Simulation summary

Within r2SCAN, the Mg2 N1 Nb1 O5 Ti1 (111) surface in #61 is found to have a valence band maximum below the vacuum level of 6.1 eV. Ba1 O5 Ru1 Sn1 in #160 was studied in r2SCAN, where its total magnetic moment per atom equals 0.0 μ_B/atom. Within PET-MAD, harmonic, on a structure that the potential relaxed and DFT didn't, Mo1 Si3 in #51 is found to have a lowest Γ-point optical phonon frequency from a machine-learned potential (negative if imaginary) of 53 cm⁻¹, an ω$_{max}$(Γ) (MLIP, no LO-TO splitting) of 516 cm⁻¹, a lowest phonon frequency at cell-doubling wavevectors from a machine-learning potential (negative if imaginary) of 18 cm⁻¹, an imaginary soft-mode frequency from an ML potential (most negative value, 0 if none) of 0 cm⁻¹, a MLIP maximum phonon frequency of 516 cm⁻¹ and an average vibrational frequency calculated with a machine-learned force field of 292 cm⁻¹. Within r2SCAN, B1 Ga1 Na2 O4 in #14 is found to have a total magnetic moment per atom of 0.0 μ_B/atom. Within r2SCAN, Ni6 Si1 V1 in #123 is found to have a modulus of elasticity in shear of 112 GPa and a Young's modulus of 290 GPa. NiIrTaTe2 in P63mc was studied in r2SCAN+rVV10, where its E$_{form}$ equals -0.3 eV/atom. Within r2SCAN, Mg3 N2 in #194 is found to have a crystallographic density D$_{x}$ of 2.68 g cm⁻³ and a cohesive energy of the solid of 3.80 eV/atom. Measurements on Mg3 N2 (Ia-3) find a density of 2.712 g/cm³ (298 K) and a cohesive energy of 442.96 kcal/mol (enthalpy of atomisation at 298.15 K). AgBS2 in I-42d (temperature: 300) was studied in Boltzmann equation in PET-MAD, on a structure that the potential relaxed and DFT didn't, where its wave-like tunneling fraction of κ$_{L}$ at room temperature from the Boltzmann transport equation with a machine learning potential equals 14.35 %, its four-phonon scattering fraction for heat-carrying phonons at room temperature (BTE, MLIP) equals 27.2 %, its phonon mean-free-path at a normalised accumulated thermal conductivity of 0.5 at room temperature (Peierls–Boltzmann equation, ML interatomic potential) equals 3.1 nm, its BTE-calculated a-axis lattice thermal conductivity κ$_{L}$ at room temperature using a machine learning potential (MLP) equals 2.26 W/mK, its lattice thermal conductivity κ$_{b}$ at room temperature from BTE calculations with an ML potential equals 2.26 W/mK and its phonon thermal conductivity along the c axis at room temperature from the BTE with an ML potential equals 1.89 W/mK. Within r2SCAN+U, F5 Mn2 in #2 is found to have a maximum local magnetic moment of 4.11 Bohr magnetons, a volume magnetization μ$_{0M}$ of 0.00 T and a lowest energy among non-FM spin configurations, referenced to FM of -4 meV per magnetic atom. double perovskite LiBa$_{2}$ReO$_{6}$ in #225 was studied in r2SCAN, where its computed smallest valence-to-conduction band separation at the same k-point equals 2.36 eV. In1 P1 S2 Si1 in #18 was studied in r2SCAN+rVV10, where its computed smallest valence-to-conduction band separation at the same k-point equals 1.15 eV. Within r2SCAN+rVV10, Hf3 S5 in #166 is found to have a mean atomic volume of 21 Å³/atom. Au1 Ir1 O4 in #12 was studied in r2SCAN+rVV10, where its crystallographic density D$_{x}$ equals 9.72 g cm⁻³, its signed distance to the hull of all other phases (positive above) equals 70 meV per atom, its cohesive energy of the solid equals 4.30 eV/atom and its N(E$_{F}$) equals 0.26 per eV per atom. c-BAs was studied in r2SCAN, where its crystallographic density D$_{x}$ equals 5.20 g cm⁻³, its signed distance to the hull of all other phases (positive above) equals 19 meV per atom and its cohesive energy of the solid equals 4.63 eV/atom. When it is measured, the density is 5.22 g/cm³ (zincblende, 300 K). B3 H1 O5 in #4 was studied in HSE06, where its computed smallest valence-to-conduction band separation at the same k-point equals 9.97 eV. CdGeBi2 in I-42d was studied in r2SCAN, where its total magnetic moment per atom equals 0.0 μ_B/atom. Mg2 Mn1 N4 Ru1 in #11 was studied in r2SCAN, where its E$_{form}$ equals -0.6 eV/atom. The (11-2) surface of BiFeMoSbO7 in Cc was studied in r2SCAN+rVV10 (remark: may be polar), where its γ$_{surf}$ equals 0.8 J/m^2. O6 Sc2 Sn1 Ti1 in #193 was studied in r2SCAN+rVV10, where its mean atomic volume equals 15 Å³/atom. Within r2SCAN, the (101) surface of FeCo4SiB2 in I4/mcm is found to have a WF of 4.7 eV. Within r2SCAN, In3 La5 in #193 (remark: the magnetic order is undecided) is found to have a maximum local magnetic moment of 0.21 Bohr magnetons, a volume magnetization μ$_{0M}$ of 0.11 T, a magnitude of the spin polarization at the Fermi level of 13 % and a lowest energy among non-FM spin configurations, referenced to FM of 3 meV per magnetic atom. Within r2SCAN+rVV10, C1 Co1 in #166 (remark: the magnetic order is undecided) is found to have a total magnetic moment per atom of 0.9 μ_B/atom. Er1 H1 O1 Se1 in #166 was studied in r2SCAN+rVV10, where its crystallographic density D$_{x}$ equals 7.00 g cm⁻³ and its signed distance to the hull of all other phases (positive above) equals 18 meV per atom. Y2CuHfO6 in P4/mmm was studied in r2SCAN (remark: the magnetic order is undecided), where its maximum local magnetic moment equals 0.31 Bohr magnetons, its volume magnetization μ$_{0M}$ equals 0.08 T, its magnitude of the spin polarization at the Fermi level equals 87 % and its lowest energy among non-FM spin configurations, referenced to FM equals 4 meV per magnetic atom.